[B3LYP-D4/C-PCM] intermediate in the aqueous cleavage of the Si-O bond of Si(OSiH₃)(OH)₂-OH (a cluster model of SiO₂) by water (helped by H₃PO₄), 3 further explicit waters, etchant at 1 mol/L, associative path; at this point: adduct: Si-O distance (bond to the leaving group) = 1.893 Å
[B3LYP-D4/C-PCM] third transition state in the aqueous cleavage of the Si-O bond of Si(NH2)3-OSiH3 (a cluster model of silicon oxynitride) by HO2⁻ (keeping its O-O bond), 3 further explicit waters, etchant at 1 mol/L, associative path; at this point: Si-O forms: Si-O distance (bond to the leaving group) = 1.730 Å, magnitude of the imaginary frequency = 91 cm-1, Si-O distance (forming bond) = 2.640 Å, angle between the forming bond and the bond to the leaving group = 77 degrees
[B3LYP-D4/C-PCM] first intermediate in the aqueous cleavage of the Si-O bond of Si(OH)3-OHf(OH)3 (a cluster model of a silicate of Hf) by F⁻, 3 further explicit waters, etchant at 1 mol/L, associative path; at this point: adduct: Si-O distance (bond to the leaving group) = 1.639 Å, Si-F distance (new bond) = 1.803 Å, angle between the new bond and the bond to the leaving group = 92 degrees
[B3LYP-D4/C-PCM] second transition state in the aqueous cleavage of the Si-O bond of Si(OH)3-OC2H5 (a cluster model of deposited SiO2) by OH⁻, 3 further explicit waters, etchant at 1 mol/L, associative path; at this point: Si-O breaks: Si-O distance (bond to the leaving group) = 2.412 Å, magnitude of the imaginary frequency = 108 cm-1
[B3LYP-D4/C-PCM] first intermediate in the aqueous cleavage of the Si-O bond of SiF3-OHf(OH)3 (a cluster model of a silicate of Hf) by water (helped by H3PO4), 3 further explicit waters, etchant at 1 mol/L, associative path; at this point: adduct: Si-O distance (bond to the leaving group) = 1.634 Å
[B3LYP-D4/C-PCM] second transition state in the aqueous cleavage of the Si-O bond of Si(OH)2-O in the ring Si(OH)2O(SiH2O)4 (a cluster model of SiO2) by water (helped by NH3), 3 further explicit waters, etchant at 1 mol/L, associative path; at this point: Si-O breaks: Si-O distance (bond to the leaving group) = 2.269 Å, magnitude of the imaginary frequency = 202 cm-1
[B3LYP-D4/C-PCM] third transition state in the aqueous cleavage of the Si-O bond of Si(OH)2-O in the ring Si(OH)2O(SiH2O)2 (a cluster model of strained SiO2) by HF with HCl, 3 further explicit waters, etchant at 1 mol/L, its parts already together, associative path; at this point: Si-O breaks and H transfer: Si-O distance (bond to the leaving group) = 1.899 Å, magnitude of the imaginary frequency = 469 cm-1
[B3LYP-D4/C-PCM] the third transition state in the aqueous cleavage of the Si-O bond of Si(OH)3-OC2H5 (a cluster model of deposited SiO2) by water (helped by H3PO4), 3 further explicit waters, etchant at 1 mol/L, associative path; at this point: Si-O breaks: Si-O distance (bond to the leaving group) = 2.248 Å, magnitude of the imaginary frequency = 124 cm-1
[B3LYP-D4/C-PCM] second transition state of Si-O bond rupture in the wet etching of SiO₂ by aqueous HF₂⁻ (cluster model Si(OSiH₃)(OH)₂-OSiH₃), 1 further explicit water, etchant at 1 mol/L, associative path; at this point: Si-O breaks and H transfer: Si-O distance (bond to the leaving group) = 1.958 Å, magnitude of the imaginary frequency = 82 cm-1
[B3LYP-D4/C-PCM] first transition state encountered when aqueous F⁻ breaks the Si-O bond of Si(OH)₂F-OSiH₃ (a cluster representing SiO₂), no further explicit waters, etchant at 1 mol/L, associative path; at this point: Si-F forms: Si-O distance (bond to the leaving group) = 1.623 Å, magnitude of the imaginary frequency = 78 cm-1, Si-F distance (forming bond) = 2.607 Å, angle between the forming bond and the bond to the leaving group = 86 degrees
[B3LYP-D4/C-PCM] third transition state in the aqueous cleavage of the Si-O bond of Si(OSiH3)2F-OSiH3 (a cluster model of SiO2) by NH2OH (by its O), 3 further explicit waters, etchant at 1 mol/L, associative path; at this point: Si-O breaks: Si-O distance (bond to the leaving group) = 2.319 Å, magnitude of the imaginary frequency = 124 cm-1
[B3LYP-D4/C-PCM] intermediate in the aqueous cleavage of the Si-O bond of Si(OSi(OH)3)(OH)2-OSi(OH)3 (a cluster model of SiO2) by water (helped by H3PO4), 3 further explicit waters, etchant at 1 mol/L, associative path; at this point: adduct: Si-O distance (bond to the leaving group) = 1.643 Å
[B3LYP-D4/C-PCM] aqueous OH⁻ + SiF₃-OSiH₃ (SiO₂ cluster model), fourth transition state of Si-O bond cleavage, 6 further explicit waters, etchant at 1 mol/L, associative path; at this point: H transfer: Si-O distance (bond to the leaving group) = 1.861 Å, magnitude of the imaginary frequency = 577 cm-1
[ωB97X-D3(BJ)] reactant complex of the gas-phase reaction Hf(CH3O)3Cp + Si(OH)3(Si(OH)3) → Hf(Si(OH)3)(CH3O)2Cp + Si(OH)3(OCH3), singlet; second reactant: a molecular model of an oxygen vacancy, which is an Si-Si bond; surface modeled: silica: Si-O distance (bond that the reaction forms) = 1.70 Å, Si-O Mayer bond order (bond that the reaction forms) = 0.89
[ωB97X-D3(BJ)] transition state of the gas-phase ligand exchange Cu(acac)2 + SiCl4 → Cu(acac)Cl + SiCl3OC(CH3)(CHC(CH3)(O)), doublet path, step 1 of 2; acac: acetylacetonate: Si-O distance (bond that the reaction forms) = 1.81 Å, Si-O Mayer bond order (bond that the reaction forms) = 0.73
[ωB97X-D3(BJ)] transition state of the gas-phase ligand exchange Cu(P(CH3)3)(acac) + SiH3N(CH3)2 → Cu(N(CH3)2)(P(CH3)3) + SiH3OC(CH3)(CHC(CH3)(O)), singlet path; acac: acetylacetonate: Si-O distance (forming bond) = 1.99 Å, Si-O Mayer bond order (forming bond) = 0.49